Calculated properties

Al3Co(111) slab (space group Pm-3m, #221), 8.7 Å film / DFT-PBEsol / E_vac − EF: 4.34 eV
beta-Sn3N4 (space group P63/m, #176) / PBEsol+D3(BJ) (remark: doubtful: it includes the strain energy of another functional's geometry) / ΔHf: 0.13 eV/atom
ordered Hf0.5Zr0.5N (space group P4/mmm, #123) / revTPSS / density of states N(E) averaged over approximately EF ± 0.4 eV: 0.319 states/eV per atom / mixing energy relative to ZrN and HfN in the Fm-3m structure: 3.922 meV/atom
half-Heusler MnNiSb, copper on the nickel site, 25% Cu / PW91 / density of states N(E) averaged over approximately EF ± 0.4 eV: 0.268 states/eV per atom / total spin moment ms of the cell: 17 μ_B / largest on-site spin moment: 4.019 μ_B
ZnTiMoO6 (space group Cm), (010) surface, 7.3 Å film / DFT-PBE / ionization potential (IP): 6.88 eV
Cu3Ge (space group P-6m2) / DFT (r2SCAN) / density of states N(E) averaged over approximately EF ± 0.4 eV: 0.304 states/eV per atom
Bi3SbTe6 (space group Cm), sheet, 1 layer / PET-MAD-S 1.6+D3(BJ) (machine-learned potential) / energy of cleavage: 0.33 J/m2
ScLiO2(001) slab (space group P41212, #92), 8.2 Å film / DFT (r2SCAN) / mean nearest-neighbor separation: 1.924 Å / film thickness (nucleus to nucleus): 6.645 Å / minimum nearest-neighbour distance: 1.852 Å